Computed values

amorphous In-Ga-Zn oxide (In:Ga:Zn = 2:2:1), In atom (neighbours O at 2.12, 2.14, 2.22, 2.23, 2.24 and 2.29 Å; nearest metal Ga at 3.03 Å; 3.29 Å from the defect) at interstitial H (charge +1; as a hydroxyl; nearest metals Ga at 2.4 Å, In at 2.5 Å, Ga at 2.7 Å, Ga at 2.8 Å and In at 3.2 Å) by r²SCAN (remark: not checked against measurements; a learned potential made the glass; without the cell's charged background, about 0.2 eV higher per unit of positive charge; with the core hole its sign may differ) → initial-state indium 1s core-electron binding energy minus its mean value in the film without defects -0.23 eV, In 1s BE shift (initial state only, same atom, defective minus pristine) 0.17 eV
Cl-terminated Si(100)-(2×1) (one Cl per dimer atom), etch step (*Ge)(*Si)(*SiCl)SiCl + HCl(g) → (*Si)(*SiCl)SiCl2 + *GeH (HCl breaking the Si-Ge back bond; Ge in place of one of the site's Si neighbours), 1.18 nm² surface cell by transition-state theory on HSE06-D3(BJ)//r2SCAN+rVV10 (remark: r2SCAN+rVV10 missed its lab check on barriers) → log base 10 of the number of barrier crossings per second per open site from the gas at 25 °C and 1 Torr -23.3, log base 10 of the number of barrier crossings per second per open site from the gas at 250 °C and 1 Torr -12.1, log base 10 of the number of barrier crossings per second per open site from the gas at 600 °C and 1 Torr -6.0, common logarithm of the rate coefficient in s⁻¹ for crossing the barrier from the adsorbed state at 25 °C -17.2, common logarithm of the rate coefficient in s⁻¹ for crossing the barrier from the adsorbed state at 250 °C -5.2
underdense amorphous InGaZnO₄ of density 5.24 g/cm³, O atom (bonded to 2 In, 1 Ga and 1 Zn at 1.86 to 2.41 Å), non-defective cell, melt-quench realization 7 by LAK on r2SCAN geometries (remark: such values missed their lab check; a learned potential made the glass) → ¹⁷O QCC (C_Q) 2.86 MHz
hydrogenated amorphous silicon carbonitride (SiCN:H) with 39% H (modelled as Si36N22C28H54), reaction Si-N + NH3 → Si-NH2 + H-N of one molecule with one Si-N bond, at one 1.72 Å bond picked as typical, with the attacked Si bonded to 2 N and 2 C, and the leaving N to 3 Si at angles of 113° and 121° to the bond by transition-state theory on r2SCAN+rVV10 (remark: not checked against measurements; the glass is a bond-switching model; may be several orders of magnitude too high; the attacked bond doesn't fully break; a higher saddle may lie on the way; no tunnelling or back reaction) → lg k at 25 °C (rate constant k in s⁻¹, reactant molecule already beside the bond) -32.3, log10 per-bond rate (s⁻¹, equilibrated with 1 bar of gas, 25 °C) -32.3